Ba3Zn2Ga2 in C2/m was studied in DFT (r2SCAN), where its states at the Fermi level per eV per atom of its element (Ba 5d) equals 0.86, its states at the Fermi level per eV per atom of its element (Zn 3d) equals 0.007, its states at the Fermi level per eV per atom of its element (Ga 4s) equals 0.023 and its states at the Fermi level per eV per atom of its element (Ga 4p) equals 0.93.
Within DFT (r2SCAN), Sr<sub>3</sub>Cu<sub>4</sub>Sn<sub>4</sub> in No. 217 is found to have an absorption of a small sphere in water (400 to 700 nm) of 22 μm²/μm³ and an absorption of a small sphere in water (700 to 1350 nm) of 6.2 μm²/μm³.
CaScNi<sub>2</sub>Al<sub>4</sub> in No. 38 was studied in DFT (r2SCAN), where its reflectance (450 nm) equals 54 %, its reflectance (550 nm) equals 53 %, its reflectance (633 nm) equals 53 % and its reflectance (650 nm) equals 53 %.
ScZr<sub>3</sub>N in No. 221 was studied in DFT (r2SCAN), where its permittivity at 633 nm (ε1) equals 3.5 and its permittivity at 633 nm (ε2) equals 15.
Within r2SCAN+rVV10, MgInCl<sub>3</sub> in No. 62 is found to have a mean electron effective mass of 0.47 m_e.
Within r2SCAN+U, Pu(HSO<sub>4</sub>)<sub>2</sub>(SO<sub>4</sub>) in No. 2 is found to have a net magnetic moment of 0.22 μB/atom.
Within DFT (r2SCAN), LaY<sub>2</sub>PuO<sub>8</sub> in No. 65 is found to have a distance to the next valence band of its spin of 0.66 eV.
Within DFT (r2SCAN), NbMnSi in No. 189 is found to have a formation energy of -0.60 eV/atom.
Within hybrid DFT (HSE06), Ag<sub>3</sub>MnF<sub>8</sub> in No. 148 is found to have a theoretical gap of one spin of 3.69 eV.
Within DFT (r2SCAN), Ru<sub>5</sub>CuAl<sub>6</sub> in No. 71 (remark: metallic, and in good metals electrons carry most of the heat) is found to have a bulk over shear modulus of 1.78, a longitudinal sound speed of 6.83 km/s, a transverse sound speed of 3.87 km/s, a mean sound speed of 4.31 km/s, a Debye temperature of 542 K and a minimum lattice thermal conductivity of 1.5 W/(m K).
Within DFT (r2SCAN), BaGa<sub>2</sub>B<sub>2</sub>O<sub>7</sub> in No. 63 is found to have an electrons per atom (filled shells, Ba 5p) of 5.9, a band centre from the valence band top (filled shells, Ba 5p) of -9.86 eV, an electrons per atom (filled shells, Ga 4s) of 0.5, a band centre from the valence band top (filled shells, Ga 4s) of -5.41 eV, an electrons per atom (filled shells, Ga 4p) of 0.8 and a band centre from the valence band top (filled shells, Ga 4p) of -3.26 eV.
Within DFT (r2SCAN), Zr2FeIr in P4/mmm is found to have an absorption of a small sphere in water (400 to 700 nm) of 13 μm²/μm³ and an absorption of a small sphere in water (700 to 1350 nm) of 5.4 μm²/μm³.
Y<sub>3</sub>NiPt<sub>2</sub>Sn<sub>3</sub> in No. 189 was studied in DFT (r2SCAN), where its states at the Fermi level per eV per atom of its element (Y 4d) equals 0.32, its states at the Fermi level per eV per atom of its element (Ni 3d) equals 0.27, its states at the Fermi level per eV per atom of its element (Pt 5d) equals 0.13, its states at the Fermi level per eV per atom of its element (Sn 5s) equals 0.031 and its states at the Fermi level per eV per atom of its element (Sn 5p) equals 0.16.
Within DFT (r2SCAN), ordered Hg<sub>0.5</sub>Zn<sub>0.5</sub>O in No. 33 is found to have an energy above hull of 87 meV/atom, a cohesive energy of 2.84 eV/atom, a density of 7.80 g/cm³ and a formation energy with spin-orbit coupling of -0.936 eV/atom.
C<sub>15</sub>H<sub>10</sub>O<sub>2</sub> in No. 2 was studied in r2SCAN+rVV10, where its nearest neighbours (C–H) equals 1.08 Å, its nearest neighbours (C–O) equals 1.21 Å and its nearest neighbours (C–C) equals 1.35 Å.
Within DFT (r2SCAN), CaMg<sub>3</sub>Zn in No. 11 is found to have a bulk modulus of 36 GPa.